Nb3B4 (Immm)
functional: PBEsol
density of electronic states g(E) within roughly 0.2 eV on either side of the Fermi level: 0.288 states/eV per atom

Ta4NbMo5(110) (P4/mmm), d_slab = 6.8 Å
functional: PBEsol
remark: doubtful
density of electronic states g(E) within roughly 0.2 eV on either side of the Fermi level: 1.067 states/eV per atom

Heusler ScCu2Ga(110), d_slab = 4.3 Å
functional: WC
density of electronic states g(E) within roughly 0.2 eV on either side of the Fermi level: 0.513 states/eV per atom

NbNiCuAl(110) (F-43m), d_slab = 8.5 Å
functional: r2SCAN
density of electronic states g(E) within roughly 0.2 eV on either side of the Fermi level: 0.502 states/eV per atom

PtPd2Au (R-3m)
functional: HSE12s
density of electronic states g(E) within roughly 0.2 eV on either side of the Fermi level: 0.865 states/eV per atom
average Fermi velocity: 4.302 10⁵ m/s

Zr2WVC4, (11-20) film, ~8 Å thick
functional: r2SCAN
density of electronic states g(E) within roughly 0.2 eV on either side of the Fermi level: 0.351 states/eV per atom

Ti2Nb3N5 (C2/m)
functional: HSE06
density of electronic states g(E) within roughly 0.2 eV on either side of the Fermi level: 0.346 states/eV per atom

Zr3In2Al (P4/mmm)
functional: HSE06
density of electronic states g(E) within roughly 0.2 eV on either side of the Fermi level: 0.507 states/eV per atom

In3GaTe4 (R-3m), (11-20) surface, 8.6 Å film
functional: PBEsol
density of electronic states g(E) within roughly 0.2 eV on either side of the Fermi level: 0.362 states/eV per atom

WRh4Pt4(100) (I4/mmm), d_slab = 8.2 Å
functional: LDA
density of electronic states g(E) within roughly 0.2 eV on either side of the Fermi level: 1.590 states/eV per atom

Au4Cu (I4/m)
functional: HSE06
density of electronic states g(E) within roughly 0.2 eV on either side of the Fermi level: 0.228 states/eV per atom

BaZrPd2Sb2 (P-3m1)
functional: PBEsol
density of electronic states g(E) within roughly 0.2 eV on either side of the Fermi level: 0.510 states/eV per atom